First-principles data

formula  symmetry  system  theory  remark  result
VMo3Au2  P1, no. 1  -  r²SCAN  -  ΔE_f 0.1 eV/atom
Cu2As2SeS  Pc, no. 7  on the lattice of Au2As2SeS  PBEsol+DMFT  -  largest persistent d-electron local moment in the paramagnet 0.000 μ_B; largest instantaneous d-electron local moment 0.454 μ_B; quasiparticle mass renormalisation 1.003
Cs2NaZnF6  Fm-3m, no. 225  +1% biaxial strain in the (111) plane, other dimensions held  r²SCAN  -  energy relative to the unstrained structure 1.016 meV per atom; avg. in-plane stress (+ = tension) 0.949 GPa
Ba3ZnO4  R-3c, no. 167  -  MACE-MPA-0 (machine-learned potential)  -  ΔE_f -2.4 eV/atom
Zr2Ni12Si7  P-3, no. 147  -  HSE  -  cell volume per atom 12 A^3/atom
Ga2Al4P3As3  Pm, no. 6  -1% biaxial strain in the (001) plane  r²SCAN  -  longest center-to-vertex distance in the Al coordination polyhedron 2.453 Å; strain perpendicular to the (001) plane 0.469 %
KZn2I5  C2, no. 5  -  DFT-LDA  -  harmonic mean of the directional hole effective masses 0.886 m0
SrCu4Sn2  I4/mcm  +1.2% biaxial strain in the (001) plane  r²SCAN  -  strain perpendicular to the (001) plane -0.595 %
Ir8Te5S7  P1, no. 1  +1.2% biaxial strain in the (001) plane  GGA-PBEsol  -  energy relative to the unstrained structure 5.021 meV per atom; avg. in-plane stress (+ = tension) 3.655 GPa
AgRhGeS4  Imma, no. 74  -  MACE-MPA-0 (machine-learned potential)  -  lowest q = 0 optical phonon frequency ν_opt (minus sign if imaginary) 66.87 cm-1
Ta5Ru  C2/m, no. 12  -1.5% biaxial strain in the (001) plane, other dimensions held  r²SCAN  -  nearest-neighbor distance averaged over all atoms 2.757 Å; smallest first-neighbour distance of tantalum 2.750 Å; longest center-to-vertex distance in the Ta coordination polyhedron 3.309 Å
Na3CrH6  C2/m, no. 12  -  PET-OMat-S (machine-learned potential)  -  cell volume per atom 12 A^3/atom
Ag2Sn3GeTe6  C2/m, no. 12  -  GGA-PBEsol  -  cell volume per atom 27 A^3/atom
Ru3Ni  Pmm2, no. 25  +1.5% biaxial strain in the (001) plane  GGA-PBEsol  -  cell volume per atom 13 A^3/atom
Ru7Ga3  C2/m, no. 12  -  GGA-PBEsol  without LO-TO splitting  top zone-centre optical mode 266 cm-1
C6H9NO4S  P21/c  at 2 GPa  evGW0@r2SCAN  -  calculated smallest direct gap 6.377 eV